DFT results

When Lu5ScHf2N8 in Immm is calculated with PET-OMat-S (machine-learned potential), the bulk elastic modulus is 201 GPa.
When a neutral Bi interstitial in La6P3As2Bi in C2/m (36-atom cell, from the pure elements) is calculated with DFT (PBEsol), the E_f is 2.4 eV.
We ran HSE12 on the (100) surface plane of Pt6Ag5 in #12 (22.1 Å film) and found that its work function is 5.3 eV.
We ran DFT-LDA on an ultrathin sheet of Sb2CrS6 in #12 (2 layers) and found that its work function is 5.6 eV.
When a sheet of ZrS2I2 in C2/m (2 layers) is calculated with DFT-LDA, the calculated direct band gap is 1.287 eV.
When ScRhCoIn in #216 is calculated with MVS, the average DOS within approximately ±0.2 eV of the Fermi level is 0.311 states/eV per atom and the mean carrier speed at the Fermi energy is 3.703 10⁵ m/s.
When PdNi2P in #63 is calculated with MACE-MPA-0 (machine-learned potential), the average volume per atom is 12 Å^3/atom.
We ran r2SCAN meta-GGA on Fr4HfTe4 in #42 and found that its calculated bandgap energy is 2.6 eV.
We ran r2SCAN+SOC on the (100) surface plane of CeRh2Sn2 in #129 (4.4 Å film) and found that its magnetic moment per atom is 0.1 Bohr magnetons per atom.
When a neutral Y-on-Al antisite (next to 5 Al, 2 Y and 3 Zn) in Y3Zn4Al7 in #2 (28-atom cell, from the pure elements) is calculated with PET-OMat-S (machine-learned potential), the E_f is 1.4 eV.
We ran r2SCAN meta-GGA on the (100) surface plane of barium zinc oxide in #33 (15.8 Å film) and found that its electron affinity is 0.5 eV.
When the (010) surface plane of PbSnSSe in #8 (4.2 Å film) is calculated with HSE06 hybrid DFT, the mean nearest-neighbour (NN) spacing is 2.658 angstrom, the vertical distance between the film's topmost and bottommost nuclei is 2.206 angstrom and the closest atom–atom distance is 2.562 angstrom.
We ran r2SCAN meta-GGA on the (10-10) surface of TaRuCo in P63/mmc (10.9 Å film) and found that its γ_surf is 2.6 J/m2.
We ran HSE06 hybrid DFT on the (001) surface of CuBiO3 in P21/c (12.6 Å film) and found that its calculated bandgap energy is 1.9 eV.
When Cl incorporated on the N sublattice in LaRh2B2N in #139 (1 in 5) is calculated with r2SCAN meta-GGA, the ΔE_sub is 1.8 eV.
We ran vdW-DF2 on Pt substituting for Si in SiN2 in Pa-3 (1 in 8) and found that its ΔE_sub is 3.7 eV.
When the (101) surface plane of ordered Ba2As0.5P0.5 in #123 (8.8 Å film) is calculated with r2SCAN meta-GGA, the electron affinity is 1.8 eV.
When As incorporated on the C sublattice (site 2 of 2) in 4H-carborundum (1 in 36) is calculated with r2SCAN+D3(BJ)-ATM (remark: doubtful: the cell isn't fully relaxed), the ΔE_sub is 4.6 eV.
When the (110) surface of BaScTe3 in C2/m (11.0 Å film) is calculated with HSE06 hybrid DFT, the electron affinity is 2.6 eV.
We ran DFT (PBEsol) on Mn3Ge in R-3m and found that its average volume per atom is 12 Å^3/atom.
We ran DD-r2SCANH on silicon(IV) oxide in #229 and found that its calculated largest energy gap near the Fermi level is 10.95 eV and its calculated occupied-unoccupied gap is 10.95 eV. When SiO2 (hexagonal, P3121) is measured, the band gap is 8.9 eV (direct).
When MgYSc in #129 is calculated with TM (remark: doubtful: it includes the strain energy of another functional's geometry), the formation energy is 0.0 eV atom⁻¹.
We ran HSE06 hybrid DFT on beta′-molybdic anhydride and found that its calculated largest energy gap near the Fermi level is 2.498 eV and its calculated occupied-unoccupied gap is 2.498 eV. When MoO3 (orthorhombic layer structure, Pbnm, Pnma) is measured, the band gap is 3.05 eV (298 K).
When a neutral S vacancy defect (3-fold site) in AuSbOS in #4 (32-atom cell, from the pure elements) is calculated with TM (remark: doubtful: it includes the strain energy of another functional's geometry), the E_f is 0.8 eV.
We ran SOGGA on Lu incorporated on the Y sublattice in YSc2AlC in #123 (1 in 8) (remark: doubtful: the average over energy may be far from the value at the Fermi level itself, and can even change the other way) and found that its average DOS within approximately ±0.4 eV of the Fermi level is 0.447 states/eV per atom.
We ran MS-B86bl on U4B3C5 in #25 and found that its average DOS within approximately ±0.4 eV of the Fermi level is 1.121 states/eV per atom.
When Ag incorporated on the Zr sublattice in Zr4Co7Ge6 in #229 (1 in 8) is calculated with r2SCAN meta-GGA, the average DOS within approximately ±0.4 eV of the Fermi level is 0.436 states/eV per atom.
We ran v2-sregTM on CrAs2 in C2/m and found that its average DOS within approximately ±0.2 eV of the Fermi level is 0.420 states/eV per atom.
When an ultrathin sheet of AgGaP2S6 in #5 (2 layers) is calculated with N12-SX, the calculated direct band gap is 2.552 eV.
We ran HSE06 hybrid DFT on a neutral Zn vacancy (site 4 of 7) in HgZn7S8 in Cm (32-atom cell, from the pure elements) (remark: doubtful: it includes the strain energy of another functional's geometry) and found that its E_f is 5.3 eV.
When the (100) surface plane of Ta2Ru5As in #55 (8.1 Å film) is calculated with r2SCAN+D3(BJ)-ATM, the work function is 4.2 eV.
We ran DD-RSH-CAM on W substituting for Ta in BaTa2O6 in C2/m (1 in 12) (remark: doubtful) and found that its calculated largest energy gap near the Fermi level is 3.888 eV. In the lab, undoped BaTa2O6 (orthorhombic) shows a band gap of 4.1 eV.